formula & space group & theory & result \\
\hline
Mg$_{2}$Ru$_{5}$B$_{4}$ & No. 55 & DFT-r2SCAN & mean Bader charge on magnesium atoms 1.63 e; mean Bader charge on ruthenium atoms -0.41 e; mean Bader charge on boron atoms -0.30 e \\
CaY2HfAs4 & P2/m & DFT-r2SCAN & ε$_{1}$ at 633 nm 9.3; imaginary part of the dielectric constant at a wavelength of 633 nm 12 \\
ZnSb$_{2}$F$_{8}$ & No. 12 & r²SCAN+rVV10 & band gap pressure coefficient 3.8 meV/GPa; computed volume deformation potential of the band gap a$_{V}$ -0.15 eV; computed logarithmic volume derivative of the minimum direct bandgap -0.39 eV; bulk modulus of elasticity 39.7 GPa \\
SrNiOsO$_{6}$ & No. 149 & r²SCAN+U & net spin moment 0.22 Bohr magnetons per atom \\